DD-r²SCANH run on Ca4Po3S (Pm-3m) finished: calculated bandgap = 2.8 eV
PET-OMat-S (machine-learned potential) run on Lu2RhNi3 (R-3m) finished: atomic volume = 15 A^3/atom
r2SCAN run on Ba-Ru-Sn compound BaRu2Sn (R-3m) finished: formation energy = 0.0 eV atom⁻¹
HISS+SOC run on V-Pd-Cu compound VPd3Cu2 (P4/mmm) finished: calculated bandgap = 0.0 eV